{"compound": "Al4SeS3Te2", "space_group": "Cm", "method": "DFT-r2SCAN", "density [g/cm³]": 3.378, "mean distance to the nearest neighbour [Å]": 2.354, "lattice constant a [Å]": 12.43, "lattice constant b [Å]": 7.167, "lattice constant c [Å]": 7.150, "β of the conventional cell [°]": 123.8}